First-principles data

The etch step (*O)(*Si)(*SiCl)SiCl + Cl(g) → (*Si)(*SiCl)SiCl2 + *O• (Cl• breaking the Si-O back bond, from the Si side; O inserted in one of its back bonds) on chlorine-passivated Si(100)-2×1 surface with one chlorine atom on each dimer atom (cell area 1.18 nm²) was studied in HSE06-D3(BJ)//r2SCAN+rVV10 (remark: not checked against measurements; other bonds change too; without the halogen atom's spin-orbit coupling), where its E_rxn (product minus isolated reactants) equals -0.77 eV.

Within r2SCAN on r2SCAN+rVV10 geometries, an N atom (in a molecule with no bond to the surface; bonded to 3 C; one of 2 alike) of intact adsorbed 1,3-dimethylimidazol-2-ylidene on hydroxylated α-Al2O3(0001) surface with 15.3 bridging OH groups per nm² (θ = 0.73 nm⁻²) is found to have a net Bader charge of the nitrogen atom in the ground state of -1.35 e, a Bader charge of N with the core hole (hole charge included) of -1.23 e and a Bader electron gain ΔN of the adsorbate in response to core ionization (overestimates the transferred charge) of 0.08.

Within r2SCAN with semicore states, an O atom (bonded to 2 In and 2 Zn at 1.96 to 2.20 Å) in amorphous InZnO_x (In/Zn = 2/1) (defect-free quenched configuration #5) (remark: such values missed their lab check; a learned potential made the glass; the sign means little, as η is near 1) is found to have a ¹⁷O NMR quadrupolar coupling parameter C_Q of 1.92 MHz.

Within r2SCAN on r2SCAN+rVV10 geometries, a surface Zr atom (bonded to 6 O and H; 1.4 Å below the adsorbate-free surface's top heavy atom; one of 3 alike) beside intact adsorbed Si2H6 on pristine monoclinic ZrO2(-111) (θ = 0.75 nm⁻²) (remark: at best metastable, as a reacted form is lower; less sure, as electrons probably drifted into a level that the hole pulls down) is found to have a Bader charge of Zr with the core hole (hole charge included) of 2.61 e.

O substituting for C at the 90° C-core basal Shockley partial in silicon carbide [P63mc] (4H polytype, Burgers vector 1/3⟨1-100⟩, line along ⟨11-20⟩, glide plane (0001), core structure: glide set, with the single-period reconstruction, one defect per 12.3 Å of line) was studied in HSE06 on r2SCAN geometries (remark: not checked against measurements), where its most stable charge state at the dislocation core with the Fermi level at mid-gap equals 0.00 e, its stable q (bulk site, EF − EV = Eg/2) equals 2 e, its charge transition level ε(+2/+1) in the bulk, relative to the VBM equals 2.12 eV and its charge transition level ε(+1/0) in the bulk, relative to the VBM equals 2.33 eV.

An O atom (bonded to 3 Ga; 3.26 Å from the defect) at an O vacancy (charge +2; the missing O was bonded to 1 In, 1 Ga and 1 Zn; nearest metals Zn at 2.2 Å, In at 2.4 Å, Ga at 2.7 Å, Ga at 3.2 Å and Ga at 3.8 Å) in a-InGaZnO (In:Ga:Zn = 1:4:1) was studied in LAK on r2SCAN geometries (remark: such values missed their lab check; a learned potential made the glass), where its ¹⁷O NMR quadrupolar coupling parameter C_Q equals 4.10 MHz.

A Zn atom (bonded to 4 O; 3.33 Å from the defect) at an O vacancy holding two H (charge +2; as one H on metal and a hydroxyl; the missing O was bonded to 2 Ga and 1 Zn; nearest metals Ga at 1.7 Å, Zn at 2.0 Å, Ga at 2.9 Å, Zn at 3.0 Å and Ga at 3.3 Å) in amorphous GaZnO_x (Ga/Zn = 1/5) was studied in LAK on r2SCAN geometries (remark: such values missed their lab check; a learned potential made the glass; the sign means little, as η is near 1), where its C_Q(⁶⁷Zn) equals -19.0 MHz.

Within r²SCAN, diffusion of interstitial Br in Ni2Al3 [P-3m1] (Br sits on an Ni site and kicks that Ni out at equilibrium, highest saddle for migration in the (001) plane, coordination 8 Al, 5 Ni) is found to have an energy ħω of the lower of the two Br modes transverse to the diffusion path (frozen lattice) of 15 meV and a higher vibrational energy ħω of Br perpendicular to the migration path (host atoms fixed) of 19 meV.

Within r²SCAN, substitutional Be on the Ga site (Be_Ga) in gallium nitride (charge -1, C3v symmetry, local vibrational mode: the highest of 2, 2-fold degenerate, in a phonon gap) is found to have a fraction of the mode's kinetic energy localized on the defect's Be atom of 0.29, a fractional contribution to the mode's kinetic energy from the larger contributor of 2 nitrogen atoms 1.82 Å from the defect's beryllium of 0.17, a KE(N)/KE(mode) for N at 1.82 Å from defect Be (lower ratio of 2 such atoms) of 0.16, a fractional contribution to the mode's kinetic energy from the larger contributor of 2 nitrogen atoms 1.83 Å from the defect's beryllium of 0.16 and a KE(N)/KE(mode) for N at 1.83 Å from defect Be (lower ratio of 2 such atoms) of 0.03.

anatase TiO2 (101) (bulk I41/amd, free-standing slab, 6 cation layers) (p(2×1), clean surfaces, 2 substitutional Y at Ti sites with 1 O vacancy per 39 Å² cell, dopants in the middle of the film) was studied in r2SCAN+rVV10 (remark: not checked against measurements), where its solution energy (taking up bixbyite Y2O3 and giving off rutile TiO2) equals 1.042 eV per Y and its absolute change on doping in the vacuum-level difference between the two faces equals 0.18 eV.

The ligand transfer O* + COF2 → O-COF* + F*, which hands F to a top Si atom (originally bonded to 4 O) on a-SiO2, 1.4 free OH per square nanometre (1.45 nm² supercell) was studied in r2SCAN+rVV10 (remark: not checked against measurements; one patch of a glass that a learned potential made; the site is in a strained three-membered ring; the surface is metastable, as it has a lower form), where its Ea from the adsorbed state equals 1.23 eV, its ETS relative to the separated reactants equals 0.84 eV, its barrier height for the reverse reaction equals 3.15 eV and its maximum energy climb along the reaction path, from any state to a later one equals 1.23 eV.

Within DD-RSH-CAM, substitutional Ag on the Y site (Ag_Y) in trigonal yttrium oxyfluoride (remark: less sure for a partly filled d or f shell; the carriers may be the host's own; a charge may not be stable; the host's gap may be too wide) is found to have a (2+/0) level relative to the valence band maximum of 2.49 eV and a (2+/0) level's depth below the conduction band minimum of 6.03 eV.

Within BEEF-vdW on rescaled rev-vdW-DF2 geometries, Rh in place of one Nb atom 4.6 Å below the Nb(110) surface (remark: the same calculation in rev-vdW-DF2 missed its lab check on pure metals) is found to have a substitution energy of Rh for Nb relative to bulk Rh and bulk Nb of -1.30 eV.

Within r2SCAN with semicore states, an O atom (bonded to 1 Ga and 3 Zn at 1.85 to 2.15 Å) in amorphous GaZnO_x (Ga/Zn = 1/2) (defect-free quenched configuration #3) (remark: such values missed their lab check; a learned potential made the glass) is found to have a ¹⁷O NMR quadrupolar coupling parameter C_Q of -2.54 MHz.

The reaction SH* → S* + H* (decomposition of an adsorbed fragment; the group's H moves to a surface As atom that is bonded to its site) at two bonded surface atoms (Ga-SH and As-H) on otherwise clean GaAs(110) (1.35 nm² cell) was studied in ωB97M-V//r2SCAN+rVV10 (remark: r2SCAN+rVV10 missed its lab check on barriers), where its ΔE‡ equals 2.26 eV.

the reaction SiH4* → SiH3* + H* on Si-terminated C54-TiSi2(111) precovered with 15.4 F per nm² (1.36 nm² cell) was studied in harmonic transition-state theory on RPBE//rev-vdW-DF2 (remark: the layer has a lower arrangement that the search missed; the surface itself rearranges; counts from the reactant's rearranged layer; may include a further rebuilding of the surface; the barrier may be too low, as DFT didn't follow the whole path), where its log10 of the probability of reaction per impinging gas molecule at 300 °C, provided the layer does not block it equals -21.0.